Computed values

tetragonal TaCo2Al (space group P4/mmm, No. 123), (110) surface plane, 5.9 Å film; DFT (r2SCAN) (remark: doubtful: it includes the strain energy of another functional's geometry); surface formation energy 2.48 J/m2
orthorhombic MgGeN2 (space group Pna2_1, No. 33), (100) surface plane, 13.7 Å film; DFT (PBEsol); surface formation energy 1.77 J/m2
monoclinic RuAs4 (space group P2_1/c, No. 14), (010) surface plane, 10.2 Å film; PET-OMAD-S (machine-learned potential); surface formation energy 1.35 J/m2
orthorhombic SrBiO2Br (space group Cmcm, No. 63), (100) surface plane, 8.8 Å film; DFT (PBE); surface formation energy 0.82 J/m2